First-principles data

orthorhombic LaCd2ZnP3 (Cmcm) by DFT-PBEsol → mass density 5.57 g/cm3, E_compound − E_competing phases 0 meV/atom
SrAl2Ge2 (Pnma) by DFT (r2SCAN) → mass density 4.17 g/cm3, atomisation energy per atom 3.79 eV per atom, N(E_F) 0.041 per eV per atom
La2YGa3Al2O12 (I41/acd) by DFT (r2SCAN) → mass density 5.71 g/cm3, E_compound − E_competing phases 31 meV/atom, atomisation energy per atom 6.15 eV per atom
cubic Sc3Cu3Sb4 (I-43d) by DFT (r2SCAN) → mass density 6.75 g/cm3, E_compound − E_competing phases 50 meV/atom, atomisation energy per atom 4.02 eV per atom
tetragonal Fe2NiBe2Ga (P4/mmm) by DFT (r2SCAN) → mass density 6.86 g/cm3, E_compound − E_competing phases 70 meV/atom, atomisation energy per atom 4.28 eV per atom, N(E_F) 0.42 per eV per atom
tetragonal CdSnSb2 (I-42d) by r²SCAN+rVV10 → mass density 5.73 g/cm3, atomisation energy per atom 2.65 eV per atom, N(E_F) 0.001 per eV per atom
hexagonal MgHfAlB6 (P6mm) by DFT (r2SCAN) → mass density 5.85 g/cm3, E_compound − E_competing phases 57 meV/atom, atomisation energy per atom 5.85 eV per atom, N(E_F) 0.07 per eV per atom
CuAlSi2As4 (P-42c) by DFT (r2SCAN) → mass density 4.40 g/cm3, E_compound − E_competing phases 12 meV/atom, atomisation energy per atom 3.77 eV per atom
orthorhombic CaCoRhO4 (Pnma) by DFT (r2SCAN) → mass density 6.27 g/cm3, E_compound − E_competing phases 35 meV/atom, atomisation energy per atom 5.12 eV per atom
monoclinic Ge3Te5S (Cc) by DFT (r2SCAN) → mass density 4.47 g/cm3, E_compound − E_competing phases 20 meV/atom, atomisation energy per atom 2.96 eV per atom
cubic SrNi3As3 (Pm-3n) by DFT (r2SCAN) → mass density 6.06 g/cm3, E_compound − E_competing phases 118 meV/atom, atomisation energy per atom 3.97 eV per atom, N(E_F) 0.66 per eV per atom
triclinic CsAg3Hg2SnAs4Te2Se10 (P1) by r²SCAN+rVV10 → mass density 5.75 g/cm3, atomisation energy per atom 2.86 eV per atom